First-principles data

PBEsol on HSE06 geometries run on wurtzite AlN, substitutional Ge on the Al site adjacent to substitutional Hf on the Al site, charge +1, spin 1/2, about C1 symmetry, nucleus: Al with 4 N at 1.88 to 1.89 Å, 3.16 Å from the atom with the most spin (remark: this charge is never the stable one; the isotropic part lacks core polarization) finished: isotropic ²⁷Al HFCC = 32.7 MHz, ²⁷Al anisotropic hyperfine constant b (A∥ = a + 2b) = 1.90 MHz